Calculated properties

| Crystal | Case | Functional | Remark | Activation energy from the adsorbed state [eV] |
|---|---|---|---|---|
| a-HfO2 (6.7 OH/nm²) | reaction O-H* + TiCl4 → O-TiCl3* + HCl (first ligand exchange), periodic cell with a 1.19 nm² cross section | rev-vdW-DF2//r2SCAN+rVV10 | r2SCAN+rVV10 missed its lab check on barriers; a higher saddle may lie on the way; a lower path may exist; no saddle was found; one patch of a glass that a learned potential made | 1.12 |